{"formula": "Zr₅Sb₃N", "sg": "P6₃/mcm", "xc": "DFT (r2SCAN)", "Im ε_inter at ħω = 0.5 eV": 55, "Im ε_inter at ħω = 0.75 eV": 41, "Im ε_inter at ħω = 1 eV": 31, "Im ε_inter at ħω = 1.25 eV": 28, "Im ε_inter at ħω = 1.5 eV": 28, "Im ε_inter at ħω = 2 eV": 19}